At the ωB97M-V//ωB97X-D3(BJ) level, a reaction intermediate of InF3 + SiH2I2 → InF2I + SiH2FI (ligand exchange, gas phase) (singlet, containing both reactant and product bonds, off the reaction pathway) (remark: not checked against measurements) shows an enthalpy at 298 K relative to the separated reactants of -72.9 kJ/mol.
According to HSE06 ΔSCF, an added F atom (bonded to 3 Al at 1.77 to 1.95 Å; 0.5 Å into the amorphous Al2O3 from the interface) at an O vacancy with added 2 F (charge 0; 0.9 Å into the amorphous Al2O3 from the interface) in a stack of β-phase Ga2O3(-201) with an amorphous Al2O3 overlayer (remark: atoms' shifts narrowly missed their lab check; one small model of the interface; the glass has partly ordered) has a core-level F 1s binding energy (from the valence band maximum of β-Ga2O3, calibrated to one measured line) of 683.75 eV.